Calculated properties

HfMoSn2S8 in No. 12, under biaxial strain of +0.8% in the (001) plane / DFT-r2SCAN / maximum first-shell bond length around hafnium 2.552 angstrom / strain perpendicular to the (001) plane -0.324 %
HfZrO2Se2 in Pmm2, at 6 GPa / DFT-PBEsol / maximum first-shell bond length around hafnium 1.953 angstrom / volumetric change -5.252 %
Cu4Cd2HfSnS8 in No. 38 / DFT-HSE06 / maximum first-shell bond length around hafnium 2.397 angstrom
Hf6AlGaN2 in Amm2, +0.8% uniaxial strain along [001] / DFT-r2SCAN / maximum first-shell bond length around hafnium 2.260 angstrom / average transverse strain -0.212 %
ordered Hf0.75Zr0.25PdGe in No. 8, -1% [100] uniaxial strain / DFT-r2SCAN / maximum first-shell bond length around hafnium 3.303 angstrom / average transverse strain 0.250 %
HfO2 in Pbcn, -1.5% uniaxial strain along [001] / DFT-HSE06 / maximum first-shell bond length around hafnium 2.156 angstrom / average transverse strain 0.413 %
HfAlGe in No. 63 / DFT-r2SCAN / maximum first-shell bond length around hafnium 3.300 angstrom
HfNi2Ru4Zn in No. 38, under biaxial strain of -2.25% in the (001) plane / DFT-r2SCAN / maximum first-shell bond length around hafnium 2.742 angstrom / strain perpendicular to the (001) plane 2.811 %
Sn2HfF8 in No. 12, under biaxial strain of -1.5% in the (001) plane / rev-vdW-DF2 / maximum first-shell bond length around hafnium 2.008 angstrom / strain perpendicular to the (001) plane 2.331 %
MgHfTiO5 in No. 36, under biaxial strain of +0.8% in the (001) plane / DFT-r2SCAN / maximum first-shell bond length around hafnium 2.217 angstrom / strain perpendicular to the (001) plane -0.540 %